Simulation summary

According to vdW-DF3-opt2, Ti4MoNi (P4/mmm, tetragonal) has a cell volume per atom of 15 Å³/atom.